Crystal & Space group & Case & experimental value & Functional & Remark & Effective mass of electrons [m0] \\
\hline
half-Heusler HfNiSi & - & (001)-plane biaxial strain: -1.5% & - & GGA-PBEsol & doubtful & 0.62 \\
Li2SiO3 & Cmc21 & -2.4% biaxial strain in the (100) plane, other dimensions held & - & GGA-PBE & - & 0.57 \\
PbTi2SnO6 & P4mm, No. 99 & - & - & r²SCAN & doubtful & 1.04 \\
Ga2AlN3 & P63mc & -3% biaxial strain in the (10-10) plane & - & mBJ & - & 0.29 \\
Sr2HfZrO6 & P4/mmm, No. 123 & - & - & GGA-PBE & - & 0.52 \\
BaPbZr2O6 & Pmm2, No. 25 & (001)-plane biaxial strain: -3% & - & LDA & - & 0.65 \\
YInAl2N4 & R3m, No. 160 & - & - & WC & - & 0.48 \\
InAlPAs & R3m, No. 160 & (0001)-plane biaxial strain: -1% & - & LDA & doubtful & 0.08 \\
AuBS2 & I-42d, No. 122 & - & - & RPBE & - & 0.22 \\
orthorhombic BiF3 & - & (001)-plane biaxial strain: -4.5% & - & GGA-PBE & doubtful & 1.10 \\
BaH2 & Pnma, No. 62 & - & - & PBEsol+D3(BJ) & - & 0.57 \\
Si2N2O & Cmc21 & at 10 GPa & - & revPBE+D3 & - & 0.61 \\
rutile (TiO2) & - & (001)-plane biaxial strain: -3% & unstrained TiO2 (anatase, I41/amd): electron mass = 1 m_e (smallest effective mass, slightly oxygen-deficient) & GGA-PBEsol & doubtful & 0.84 \\
P2Se3 & - & 2D slab, in-plane uniaxial ε = +2%, ⊥ shortest lattice translation, other dimensions kept constant & - & GGA-PBE & doubtful: it relaxed to a cell whose proportions differ from the given one's by over 8% & 1.29 \\
Ba2BiTaO6 & Pmm2, No. 25 & - & - & GGA-PBE & doubtful & 1.18 \\
Na2SbNbO6 & R-3, No. 148 & - & - & GGA-PBE & - & 0.49 \\
MgCdAl4O8 & F-43m, No. 216 & - & - & GGA-PBEsol & - & 0.34 \\
K2TaPO6 & Fm-3m & - & - & GGA-PBEsol & - & 0.71 \\
Pb2HgI6 & P3m1, No. 156 & - & - & LDA & - & 0.72 \\
ferroelectric LiNbO3 & R3c, No. 161 & - & - & GGA-PBEsol & doubtful & 1.31 \\
BaCaTi2O6 & P4mm & - & - & PBEsol+U & - & 0.75 \\
ZrSi3O8 & R3m & on the lattice of GeSi3O8 & - & GGA-PBE & - & 0.68 \\
BaCaZr2O6 & Amm2, No. 38 & - & - & LDA & - & 0.74 \\
PbSeO4 & C2/c, No. 15 & - & - & GGA-PBEsol & doubtful & 1.10 \\